Calculated properties

| formula | space group | method | theoretical band gap [eV] |
|---|---|---|---|
| NpTe | Pm-3m | GGA-PBEsol | 0.00 |